Computed values

MACE-MPA-0 (machine-learned potential) run on ordered TlCl0.5I0.5 (space group Amm2, no. 38) finished: enthalpy of formation = -0.93 eV/atom
PET-OMat-S (machine-learned potential) run on carborundum (space group P3m1, no. 156) finished: enthalpy of formation = 0.28 eV/atom [measured: SiC (β, cubic, F-43m): formation enthalpy = -65.3 kJ/mol (298 K)]
PBE run on Fe3Co5 (space group Pmm2, no. 25) finished: enthalpy of formation = 0.03 eV/atom
r2SCAN run on Ag2CoSn (space group Fm-3m, no. 225) (remark: doubtful: it includes the strain energy of another functional's geometry) finished: enthalpy of formation = 0.46 eV/atom
RPBE run on ScRe6Ge6 (space group P6/mmm) (remark: doubtful: it includes the strain energy of another functional's geometry) finished: enthalpy of formation = 0.15 eV/atom
optB86b-vdW run on selenium monosulfide (space group C2, no. 5), C2 ordered phase, 33% dissimilar pairs (remark: doubtful: it includes the strain energy of another functional's geometry) finished: enthalpy of formation = -0.04 eV/atom
PBEsol run on Ta3VSe8, sheet (remark: doubtful: it includes the strain energy of another functional's geometry) finished: enthalpy of formation = -0.74 eV/atom
PET-OMat-S (machine-learned potential) run on HgZn2Pb (space group F-43m, no. 216) finished: enthalpy of formation = 0.21 eV/atom
LDA run on VSn2S3Se3 (space group P3m1, no. 156) (remark: doubtful: it includes the strain energy of another functional's geometry) finished: enthalpy of formation = -0.49 eV/atom
LAK run on BaZrTi2O7 (space group Imma, no. 74) (remark: doubtful: it includes the strain energy of another functional's geometry) finished: enthalpy of formation = -3.37 eV/atom
PBE run on Sc2YAlO6 (space group Cm, no. 8) (remark: doubtful: it includes the strain energy of another functional's geometry) finished: enthalpy of formation = -3.34 eV/atom
rev-vdW-DF2 run on scacchite (MnCl2) (space group R-3m) (remark: not the ground state) finished: enthalpy of formation = -1.17 eV/atom [measured: formation enthalpy = -481 kJ/mol, or -1.66 eV/atom (trigonal, 298 K)]